We ran GGA-PBEsol on rhombohedral InGa₃AsP₃ (R3m, no. 160) (remark: without LO-TO splitting) and found that its highest zone-center phonon is 367 cm⁻¹.